At the DFT-r2SCAN level, the (112) surface of In4Sn3O12 [P-1] shows a γ_surf of 0.95 J/m². At the DFT-r2SCAN level, a Ti2LaNaO6(001) slab [Pmn21] (remark: may be polar) shows a γ_surf of 1.20 J/m².